DFT results

Formula; Space group; Case; Functional; Remark; Result
infinite-layer SrCuO2; No. 123; Al_Cu center, 12.5% Al-doped; DFT (r2SCAN); -; "lattice constant a 3.918 Å; lattice constant c 3.435 Å; mean distance from the doped site to its 4 nearest neighbours 1.842 Å; change in volume per atom 0.236 %"
Na3MoCl6; No. 163; Nb_Mo center, 1/4 substitution; DFT (LDA); doubtful: it includes the strain energy of another functional's geometry; substitution energy -1.1 eV
Cs2TeCl4Br2; No. 139; -; hybrid DFT (HSE06); -; "lattice constant a 7.775 Å; lattice constant c 10.79 Å"
Ti5Pt5Ge3Si2; No. 8; P_Si center (site 2 of 2), 1/6 substitution; DFT (r2SCAN); doubtful; "net spin moment of the cell 1 μB; largest spin moment on one atom 0.309 μB"